Computed values

[transition-state theory on rev-vdW-DF2//r2SCAN+rVV10] Si(110), with one F on each top Si atom, etch step F2(g) → F (on a further Si) + F (on the site's neighbour Si), with the surface's Si-Si parted (the first reaction of F2 near the Si-Si chain bond of (*Si)(*SiF)2SiF), 1.25 nm² cell (remark: r2SCAN+rVV10 missed its lab check on barriers; a lower path may exist; another bond may react more easily): log₁₀ of the barrier-crossing rate (s⁻¹ per free site) from the gas phase at 25 °C and 1 Torr = 3.3, log₁₀ of the barrier-crossing rate (s⁻¹ per free site) from the gas phase at 250 °C and 1 Torr = 3.5, log₁₀ of the barrier-crossing rate (s⁻¹ per free site) from the gas phase at 600 °C and 1 Torr = 3.7, log10 of the rate constant in s⁻¹ for reaction from the adsorbed state at 25 °C = 11.1
[binary-encounter-Bethe (BEB) theory on Hartree-Fock orbitals with an ωB97M-V threshold] gaseous PH2(SiMe3), name: (trimethylsilyl)phosphine (remark: this method missed its lab check): maximum total ionisation cross section by electron impact = 16.3 Å²
[hybrid DFT (HSE06)] cubic dysprosium(III) oxide, Pd on the Dy site, site 8a, first coordination shell 6 × O, average site–O distance 2.28 Å (remark: less sure for a partly filled d or f shell; a charge may not be stable; the carriers may be the host's own; the host's gap may be too narrow): (+/3+) thermodynamic transition level above the valence band edge = 0.01 eV, (+/3+) thermodynamic transition level below the conduction band edge = 5.46 eV
[r2SCAN+rVV10] Ir/Zn(0001) (single adatom): distance to the closest Zn atom at the transition state for the easiest surface hop = 2.35 Å, height above the topmost atom of the clean surface at the saddle point of the lowest-barrier hop = 1.60 Å, Bader charge at the saddle point of the lowest-barrier hop = -0.78 e, absolute value of the Hirshfeld-projected spin moment on the adatom, easiest-hop TS = 0.00 μB
[r2SCAN ΔSCF on HSE06 geometries] SiO2/Si3N4, Si atom (bonded to 3 O at 1.65 to 1.70 Å and 1 Si at 2.36 Å; 1.3 Å from the defect's centre; 1.5 Å into the amorphous SiO2 from the interface) at an O vacancy (charge -2; 0.4 Å into the amorphous SiO2 from the interface) in a stack (remark: atoms' shifts narrowly missed their lab check; one small model of the interface; the carrier is trapped on other atoms nearby; the frozen core made Si's shifts 12% too large in test molecules; includes this model's interface dipole): Si 2p BE shift (reference: mean peak position inside the amorphous Si3N4, defect absent) = -0.61 eV
[DFT (r2SCAN)] As dangling bond (backed by two Ga and one Al) with Se in place of the As near the interface of Al2O3 on As-terminated GaAs(001), 1.0 Å into the GaAs from interface 2, the lower As-terminated (001) face of GaAs against Al2O3 (remark: one site in one model; not checked against measurements): passivation reaction energy (negative if exothermic) exchanging atoms with trigonal Se and grey As (Fermi level at mid-gap of GaAs) = -0.77 eV
[rev-vdW-DF2] reaction Ru(EtCp)(dmpd)* → Ru(EtCp)* + dmpd* on Ru(0001) precovered with 7.5 NH per nm², 1.59 nm² cell, dmpd: 2,4-dimethylpentadienyl (remark: the layer has a lower arrangement that the search missed; DFT didn't follow the whole path): Ru–C distance in the transition state, breaking bond = 2.19 Å, TS imaginary mode frequency with a frozen slab (absolute value) = 95 cm-1, net charge on the adsorbate at the saddle point (Bader partitioning) = -0.15 e, ZPE difference between transition state and initial state = -0.06 eV
[ωB97M-V/SMD//B3LYP-D4] first intermediate in the aqueous oxidation of the Si-H bond of SiF3-H by H2O2 with NH3, 3 further explicit waters, etchant at 1 mol/L, its parts already together, multistep oxidation; at this point: adduct: Si-H WBO (bond to leaving group) = 0.83, q_IAO(central Si) = 1.75 e, IAO charge on the leaving H = -0.25 e, Wiberg bond index of the newly formed Si–O bond = 0.63
[r2SCAN on HSE06 geometries] wurtzite AlN, Al vacancy defect neighboring Zn on the Al site (Vac_Al–Zn_Al), charge 0, spin 1, about Cs symmetry, nucleus: Zn with 4 N at 1.98 to 2.04 Å, part of the defect, 3.16 Å from the atom with the most spin (remark: the ground state is unsure; may be spin-contaminated): ⁶⁷Zn quadrupolar coupling constant C_Q = 14.1 MHz, Voronoi spin population of the atom = -0.017 electrons
[ωB97M-V//ωB97X-D3(BJ)] the gas-phase protolysis RuCl4 + (CH3)3CNH2 → Ru((CH3)3CNH)Cl3 + HCl (remark: this method missed its lab check on transition metals' reaction enthalpies; a ground state's spin is unsure): reaction enthalpy ΔH_r (298 K) = -48.8 kJ mol⁻¹, reaction Gibbs free energy (T = 100 °C, p = 1 bar) = -41.9 kJ mol⁻¹, reaction Gibbs free energy (T = 200 °C, p = 1 bar) = -39.9 kJ mol⁻¹, reaction Gibbs free energy (T = 300 °C, p = 1 bar) = -38.0 kJ mol⁻¹, reaction Gibbs free energy (T = 400 °C, p = 1 bar) = -36.2 kJ mol⁻¹
[PBE0-D3(BJ)/SMD//B3LYP-D4] aqueous reaction SiH(OH)2-NHSiH3 + H2F3⁻ (Si–N scission, SiN_x cluster model), 3 further explicit waters, etchant at 1 mol/L, associative path (remark: this method missed its lab check; ωB97M-V's Si-N barriers are far below those from measured etch rates): Gibbs energy of activation at 25 °C taken as the largest increase from the reactants or any preceding minimum = 47.7 kJ mol⁻¹, log10(k_Eyring/s⁻¹) per bond at 25 °C with 1 mol/L etchant = 4.4
[HSE06 on r2SCAN geometries] non-crystalline In–Ga–Zn oxide with [In]:[Ga]:[Zn] = 1:2:1, Ga atom (with a share of the trapped electrons; neighbours O at 1.82, 1.88 and 1.97 Å; nearest metal Ga at 2.44 Å; 1.87 Å from the defect) at an O vacancy (charge 0; the missing O was bonded to 2 Ga and 1 Zn; nearest metals Ga at 1.6 Å, Ga at 1.9 Å, Zn at 2.6 Å, Ga at 3.0 Å and Ga at 3.1 Å) (remark: such values missed their lab check; a learned potential made the glass; the sign means little, as η is near 1): ⁷¹Ga QCC (C_Q) = -22.6 MHz, η (EFG) = 0.90